First-principles data

Task: estimate the PBEsol result for HfCo2Si2 (I4/mmm).
Answer: D(E) averaged from about 0.2 eV below to about 0.2 eV above EF 0.506 states/eV per atom